DFT results

compound	space group	system	theory	remark	result
silicon	#227	Si-site Ni impurity at the 90-degree Shockley partial dislocation, Burgers vector 1/6⟨112⟩, line along ⟨110⟩, glide plane (111), core structure: glide set, with the double-period reconstruction, one defect per 15.4 Å of line	dielectric-dependent r2SCAN hybrid on r2SCAN geometries	the same calculation in r2SCAN missed its lab check	binding energy to the dislocation (positive = attractive) for a mid-gap Fermi level, charge state 0 at the core and -1 in the bulk 1.15 eV
rhodium	#225	F_i at the 1/2⟨110⟩ 60° dislocation, Burgers vector 1/2⟨110⟩, line along ⟨110⟩, glide plane (111), one defect per 8.0 Å of line	RPBE on PBEsol geometries	the same calculation in r2SCAN missed its lab check in other metals	segregation energy to the dislocation, sign chosen so that positive means attraction 2.12 eV
silicon carbide	#186	interstitial H at the Si core of the Frank partial of vacancy type, 4H polytype, Burgers vector 1/4[0001], line along ⟨11-20⟩, fault plane (0001), lowest core structure found, one defect per 12.3 Å of line	HSE06 on r2SCAN geometries	the same calculation in r2SCAN missed its lab check in Si	binding energy to the dislocation (positive = attractive) at a Fermi level 0.59 eV above the VBM 1.75 eV; binding energy to the dislocation (positive = attractive) at a Fermi level 2.27 eV above the VBM 1.81 eV
gallium nitride	#186	aluminum on the gallium sublattice at a threading screw dislocation with b = [0001], Burgers vector [0001], line along [0001], lowest core structure found, one defect per 10.4 Å of line	HSE06 on r2SCAN geometries	the same calculation in r2SCAN missed its lab check in Si	binding energy to the dislocation (positive = attractive) at a Fermi level 1.36 eV above the VBM 0.09 eV; binding energy to the dislocation (positive = attractive) at a Fermi level 3.07 eV above the VBM 0.09 eV
gallium arsenide	#216	interstitial zinc at the 90° Shockley partial with an arsenic core, Burgers vector 1/6⟨112⟩, line along ⟨110⟩, glide plane (111), core structure: glide set, with the double-period reconstruction, one defect per 16.0 Å of line	r2SCAN	this method missed its lab check in Si; the core shifts or is rebuilt, so it depends on the defects' spacing; includes the potential of a charged line, which depends on the cell	binding energy to the dislocation (positive = attractive) for a mid-gap Fermi level, charge state -2 at the core and +2 in the bulk 2.22 eV
tungsten	#229	N interstitial at the 1/2⟨111⟩ 71° mixed dislocation, Burgers vector 1/2⟨111⟩, line along ⟨111⟩, glide plane (110), one defect per 8.2 Å of line	r2SCAN on PBEsol geometries	this method missed its lab check	segregation energy to the dislocation, sign chosen so that positive means attraction 2.16 eV
copper	#225	substitutional Re on the Cu site at the 1/2⟨110⟩ 60° dislocation, Burgers vector 1/2⟨110⟩, line along ⟨110⟩, glide plane (111), one defect per 7.6 Å of line	r2SCAN on PBEsol geometries	this method missed its lab check	segregation energy to the dislocation, sign chosen so that positive means attraction 0.08 eV
molybdenum	#229	Sb_Mo at the 71° mixed 1/2⟨111⟩ dislocation, Burgers vector 1/2⟨111⟩, line along ⟨111⟩, glide plane (110), one defect per 8.1 Å of line	PBEsol	the same calculation in r2SCAN missed its lab check in other metals	segregation energy to the dislocation, sign chosen so that positive means attraction 1.00 eV
Ge	Fd-3m	Pt on Ge's site at the perfect screw dislocation, Burgers vector 1/2⟨110⟩, line along ⟨110⟩, core structure: glide set, reconstructed with a double period, one defect per 16.1 Å of line	HSE06 on r2SCAN geometries	the same calculation in r2SCAN missed its lab check in Si; an electronic state is unsure	binding energy to the dislocation (positive = attractive) at a Fermi level 0.17 eV above the VBM 1.38 eV; binding energy to the dislocation (positive = attractive) at a Fermi level 0.42 eV above the VBM 1.38 eV
Pd	Fm-3m	W on Pd's site at the 1/2⟨110⟩ edge dislocation, Burgers vector 1/2⟨110⟩, line along ⟨112⟩, glide plane (111), one defect per 9.5 Å of line	PBEsol	the same calculation in r2SCAN missed its lab check; only the best place tried, as it's hardly bound or is repelled	segregation energy to the dislocation, sign chosen so that positive means attraction -0.04 eV
gallium phosphide	#216	Zn_Ga at the Ga core of the 90° Shockley partial dislocation, Burgers vector 1/6⟨112⟩, line along ⟨110⟩, glide plane (111), core structure: glide set, with the double-period reconstruction, one defect per 15.4 Å of line	HSE06 on r2SCAN geometries	the same calculation in r2SCAN missed its lab check in Si; includes the potential of a charged line, which depends on the cell	binding energy to the dislocation (positive = attractive) at a Fermi level 0.75 eV above the VBM 0.87 eV; binding energy to the dislocation (positive = attractive) at a Fermi level 1.72 eV above the VBM -0.06 eV
tantalum	#229	substitutional Ru on the Ta site at the 1/2⟨111⟩ screw dislocation, Burgers vector 1/2⟨111⟩, line along ⟨111⟩, one defect per 8.5 Å of line	RPBE on PBEsol geometries	the same calculation in r2SCAN missed its lab check; only the best place tried, as it's hardly bound or is repelled	segregation energy to the dislocation, sign chosen so that positive means attraction -0.02 eV